Simulation summary

| Compound | Symmetry | Functional | Result |
|---|---|---|---|
| silver gallium oxide | #122 | r²SCAN+rVV10 | magnetic moment 0.00 μB per atom |
| Co3Cu5 | #166 | r2SCAN | volume 11.2 Å³ per atom |
| Zr2TiBe3Si3 | P-62m | r2SCAN | shear modulus 117 GPa; Young's modulus 275 GPa |
| Cs2InBi | #110 | r²SCAN+rVV10 | volume 46.4 Å³ per atom |